Simulation summary

Formula  Space group  Theory  Result
cubic perovskite caesium magnesium chloride  -  r2SCAN  high-frequency relative permittivity 2.86; min. optical phonon freq. (Γ point) 86 1/cm; wavenumber of the highest vibrational mode at the Brillouin zone center with TO–LO splitting 301 1/cm; average polar-mode frequency ⟨ω⟩ 135 1/cm
K2MgRuH6  Fm-3m  HSE06  theoretical smallest direct gap 2.15 eV